First-principles data

Q: What does PET-OMAD-S (machine-learned potential) give for Ga2PAs (P21/m)?
A: The volume per atom is 21.6 Å^3/atom.

Q: What does rVV10 give for a Si-for-O substitution (Si_O) in trigonal SrRu2O6 (No. 162) (16.7% Si)?
A: The calculated occupied-unoccupied gap is 0.000 eV.

Task: estimate the HSE06+D3(BJ) result for a 2D form of monoclinic Sb2SSeI2 (No. 6) (3 layers) (remark: doubtful).
Answer: electron affinity (EA) 4.42 eV

Task: estimate the DFT-PBEsol result for an orthorhombic BaSr2RhO5(100) slab (No. 71) (3.8 Å film).
Answer: WF 2.61 eV

Q: What does DFT-PBEsol give for rhombohedral MgPbS2 (No. 166)?
A: The hole effective mass m_h* harmonically averaged over directions is 0.324 m0, the polycrystalline shear modulus in the Voigt-Reuss-Hill approximation is 35.69 GPa, the E_Hill is 91.12 GPa, the elastic modulus C11 is 106.5 GPa and the elastic modulus C12 is 42.24 GPa.

Q: What does TASK give for a sheet of CoTe (P4/nmm) (1 layer)?
A: The WF is 3.89 eV.

Task: estimate the HSE12 result for a (100)-oriented film of SrMnSi (about 10 Å thick (on the ordered crystal's own axes), with Ba for the outermost Sr) (remark: doubtful).
Answer: WF 2.50 eV

Q: What does HLE17 give for a rhombohedral YNi2In(11-20) slab (No. 166) (4.4 Å film)?
A: The WF is 3.29 eV.

Task: estimate the EAM (force field) result for orthorhombic Mo3Ag (No. 65).
Answer: polycrystalline shear modulus in the Voigt-Reuss-Hill approximation 81.09 GPa, E_Hill 212.3 GPa, polycrystalline Poisson's ratio ν (Hill average) 0.309, longitudinal sound speed in the polycrystalline material 5.386 km s⁻¹, aggregate shear-wave velocity V_S 2.833 km s⁻¹ and θ_D from the mean sound velocity 372.3 K

Q: What does HSE12 give for the (010) surface of PtNiZn3 (C2/c) (13.6 Å film)?
A: The calculated E_gap is 0.00 eV.

Task: estimate the DFT-r2SCAN result for tetragonal Rh3CuGa4 (No. 139).
Answer: elastic modulus C33 202.0 GPa, elastic modulus C44 80.00 GPa, polycrystalline Poisson's ratio ν (Hill average) 0.343, longitudinal sound speed in the polycrystalline material 5.082 km s⁻¹, aggregate shear-wave velocity V_S 2.484 km s⁻¹ and θ_D from the mean sound velocity 348.1 K

Q: What does DFT (LDA) give for a 2D form of trigonal MnSeTe (No. 156) (2 layers)?
A: The N(E) within ~0.2 eV of E_F is 0.673 states/eV per atom, the near-E_F spin polarization is -43.77 %, the largest on-site spin moment is 2.451 μB, the magnetocrystalline anisotropy per atom (positive favours an easy axis over an easy plane) is 0.054 meV per atom, the areal magnetocrystalline anisotropy energy density of the film (easy axis positive) is 0.505 mJ/m² and the orbital magnetic moment of the most magnetic element is 0.049 μB.